Within PET-MAD-S 1.6 (machine-learned potential), In2TeS (#46) is found to have a lowest optical phonon frequency at Γ (imaginary shown as negative) of -36.60 cm^-1.
Within PBEsol, Co4B3 (#15) (uniaxial [100] strain of +1%) is found to have a D(E) averaged from about 0.4 eV below to about 0.4 eV above E_F of 0.934 states/eV per atom, a DOS spin polarization near E_F of -19.45 %, a maximum spin magnetic moment on a single atom of 0.256 μ_B, a strain-induced change in total energy of 0.899 meV/atom and an applied uniaxial stress (σ > 0 for tension) of 3.365 GPa.
spinel cobalt rhodite (+2% (001) biaxial strain) was studied in MACE-MPA-0 (machine-learned potential), where its mean atomic volume equals 11.5 Å^3/atom.
Within LDA+SOC, Ga2AlP3 (#156) is found to have a hole eff. mass (directional harmonic avg.) of 0.249 m₀.
SrPb (#63) was studied in optB88-vdW (remark: doubtful), where its average Fermi velocity equals 4.932 10⁵ m/s.
AlSc4N5 (I4/m) (-0.75% uniaxial strain along [001]) was studied in PBEsol, where its average strain perpendicular to the loading direction equals 0.164 %.
Within HSE06@PBE, BaPt2S3 (#92) (+0.8% (001) biaxial strain) is found to have a theoretical min. direct gap of 2.294 eV.
Within SevenNet-0 (machine-learned potential), ScAlN2 (#156) is found to have a mean atomic volume of 12.5 Å^3/atom.